Substitutional Sc on the Si site neighboring a C self-interstitial (Sc_{Si}–C_{i}) in 4H-carborundum (4H polytype, charge 0, spin 1/2, on the quasi-cubic site of Si, about Cs symmetry, nucleus: C with 4 Si at 1.87 to 1.89 Å, 3.01 Å from the atom with the most spin, mean of 2 alike) was studied in DD-PBE0 on HSE06 geometries, where its isotropic ¹³C hyperfine coupling a equals 14.8 MHz, its axial ¹³C hyperfine coupling b (A∥ = a + 2b) equals 1.97 MHz and its net spin on the atom (in its Voronoi cell) equals 0.019 electrons.